First-principles data

According to r2SCAN+rVV10, the reaction O-SiH(NMe2)2* + H2O → O-SiH(NMe2)(OH)* + HNMe2 (co-reactant's ligand exchange; following O-H* + SiH(NMe2)3 → O-SiH(NMe2)2* + HNMe2; the grafted Si is bonded to one O of the surface) on hydroxylated monoclinic HfO₂(1̄11), with 2.3 terminal OH and 2.3 bridging OH per nm² (1.31 nm² cell) (remark: not checked against measurements) has an energy change on reactant adsorption (adsorbed minus separated) of -1.42 eV and a final-state energy with the by-product desorbed, referenced to the isolated reactants of -1.15 eV.